Calculated properties

Calculations on Sr2Tl5In in Amm2 with r2SCAN meta-GGA yield a formation energy of -0.34 eV/atom. With r2SCAN meta-GGA, we obtain for Y<sub>4</sub>NiCu<sub>3</sub>Si<sub>4</sub> in P6<sub>3</sub>/mmc a net magnetization of 0.00 μB per atom. With r2SCAN meta-GGA, we obtain for CaIrB in P-6m2 a net magnetization of 0.00 μB per atom. With r²SCAN+rVV10, we obtain for K<sub>3</sub>S<sub>2</sub> in Immm an atomic volume of 33.2 Å³ per atom.